Simulation summary

We ran LAK on the Ta-Ru-Ni-Cu compound TaRuNiCu (Pmmm) (-2.4% biaxial strain in the (001) plane) and found that its calculated band gap is 0.00 eV.
We ran r²SCAN on silver sodium hydride (Ag₂Na₃H₅) (C2/m) and found that its formation energy from the elements is 0.11 eV per atom.
When Ba2SrMn2O8 (R-3m) (-1.5% biaxial strain in the (0001) plane) is calculated with HSE12, the maximum local spin moment is 1.660 μ_B, the strain-induced change in total energy is 2.921 meV per atom and the average in-plane stress (σ_xx + σ_yy)/2 (tensile > 0) is -2.123 GPa.
When ordered Mg₀.₂₅Cd₀.₇₅Se₀.₂₅Te₀.₇₅ (R3m) is calculated with r²SCAN, the lattice parameter along the a axis is 4.535 angstrom, the lattice parameter c is 44.49 angstrom, the theoretical density is 5.175 g/cm^3 and the mean nearest-neighbour distance is 2.759 angstrom.
When Al1 As1 Ga4 N4 (I4̄m2) (at 10 GPa) is calculated with HSE06, the cell volume per atom is 12.3 Å3/atom.
When famatinite-type In3GaAs4 (I-42m) is calculated with r²SCAN, the cell volume per atom is 27.0 Å3/atom.
When ordered Mg₁.₅Zn₀.₅GeO₄ (P3̄m1) is calculated with r2SCAN+rVV10, the hole eff. mass (directional harmonic avg.) is 1.495 m₀.
When the Mg-Pt-Pd-Ga compound Mg₃Pt₂PdGa₃ (P6̄2m) is calculated with AM05, the formation energy from the elements is -0.63 eV per atom.
When Ba3S2Te (P-3m1) is calculated with PBEsol, the C13 is 30.63 GPa, the C33 is 61.44 GPa, the C44 is 32.02 GPa, the ν_VRH is 0.265, the longitudinal wave speed c_L in a polycrystal is 3.864 km/s and the v_t (polycrystal) is 2.186 km/s.
We ran HSE06+BSE on beryllium telluride (F4̄3m) (+2.25% shear strain between [110] and [001]) and found that its index of refraction at 589 nm (excitons included) is 3.000. As measured, unstrained BeTe (F-43m) has a refractive index of 2.65 (at 589 nm).
When calcium lanthanum nitride (Ca₂LaN₂) (R3̄m) is calculated with RPA@r2SCAN, the formation energy from the elements is -0.98 eV per atom.
We ran DD-RSH-CAM on ordered In₀.₂₅Al₀.₇₅N (Pm) (+1% biaxial strain in the (010) plane) and found that its calculated E_g (direct) is 3.676 eV.
We ran HSE06 on Ti5Ru3 (P4/mmm) and found that its calculated band gap is 0.00 eV.
We ran PBEsol on hafnium tantalum vanadium nitride (HfTa₂V₃N₆) (P6̄m2) (remark: without LO-TO splitting) and found that its maximum zone-center phonon frequency (no LO-TO splitting) is 691 cm^-1.
When ordered RbI₀.₅Cl₀.₅ (Amm2) is calculated with PET-OMAD-S (machine-learned potential), the incompressibility is 12 GPa.
When ordered In₀.₅Ga₀.₅Ni (P4/mmm) is calculated with r²SCAN, the average DOS within approximately ±0.2 eV of the Fermi level is 0.422 states/eV per atom, the avg. Fermi velocity v_F is 6.660 10⁵ m/s, the orientationally averaged unscreened plasma frequency is 6.609 eV, the Drude ħω_p (ab-plane component) is 6.900 eV, the ω_p ∥ c is 5.984 eV and the (ρλ)_avg over directions is 8.440 10⁻¹⁶ Ω m².